First-principles data

Crystal & Symmetry & Case & Theory & Remark & Result \\
\hline
orthorhombic YPb$_{2}$ & Cmcm, orthorhombic & +0.75% equibiaxial strain in (100) & r2SCAN & - & largest Y–ligand distance in the first coordination shell 4.001 Å \\
Y2Ir2Cu & Immm & -3% uniaxial strain along [010] & r2SCAN & - & largest Y–ligand distance in the first coordination shell 3.562 Å; average lateral strain 1.185 % \\
monoclinic Y$_{5}$InN$_{6}$ & P2/m, monoclinic & +0.8% equibiaxial strain in (010) & HSE06 & - & largest Y–ligand distance in the first coordination shell 2.473 Å; relative change in the (010) interplanar spacing -0.410 % \\
triclinic RbCdYBr$_{5}$Cl & P1, triclinic & under uniaxial strain of -1% in the [001] direction & r2SCAN & - & largest Y–ligand distance in the first coordination shell 2.814 Å; average lateral strain 0.229 % \\
orthorhombic Y$_{2}$ScInN$_{4}$ & Pmm2, orthorhombic & under uniaxial strain of -2.4% in the [001] direction & r2SCAN & - & largest Y–ligand distance in the first coordination shell 2.427 Å; average lateral strain 0.535 % \\
orthorhombic YRhIn$_{2}$ & Cmcm, orthorhombic & +1.6% equibiaxial strain in (100) & r2SCAN & - & largest Y–ligand distance in the first coordination shell 3.452 Å; relative change in the (100) interplanar spacing -2.154 % \\
perovskite LaYO$_{3}$ & - & +2.4% equibiaxial strain in (001) & r2SCAN & - & largest Y–ligand distance in the first coordination shell 2.337 Å; relative change in the (001) interplanar spacing -2.088 % \\
orthorhombic YMoO$_{3}$ & Pnma, orthorhombic & under uniaxial strain of +2.4% in the [001] direction & HSE06 & not the ground state & largest Y–ligand distance in the first coordination shell 2.797 Å; average lateral strain -0.823 % \\
monoclinic Y$_{2}$Se$_{3}$ & C2/m, monoclinic & -3% equibiaxial strain in (001) & HSE06 & - & largest Y–ligand distance in the first coordination shell 2.860 Å; relative change in the (001) interplanar spacing 2.182 % \\
orthorhombic YTeBr & Pmmn, orthorhombic & - & HSE06+D3 & - & largest Y–ligand distance in the first coordination shell 3.074 Å \\
Zn2Y2Cu2As3P & Cm & -2% biaxial strain in the (001) plane & r2SCAN & - & largest Y–ligand distance in the first coordination shell 3.556 Å; relative change in the (001) interplanar spacing 2.155 % \\
β-Y$_{2}$Si$_{2}$O$_{7}$ & - & -1% equibiaxial strain in (001) & r2SCAN & - & largest Y–ligand distance in the first coordination shell 2.300 Å; relative change in the (001) interplanar spacing 1.144 % \\